Calculated properties

According to r²SCAN+rVV10, a surface Al atom (bonded to 4 O, and to N of the adsorbate; 1.6 Å below the adsorbate-free surface's top heavy atom) beside intact adsorbed pyridine on hydroxyl-covered α-Al₂O₃(0001) bearing 5.1 bridging and 5.1 terminal OH per nm² (surface concentration Γ = 0.73 nm⁻²) (remark: a bond of the surface opens) has a shortest Al-O bond distance of 1.75 Å, an Al-O bond length (max) of 1.96 Å and an interatomic distance of the Al-N bond (substrate to adsorbate) of 2.01 Å.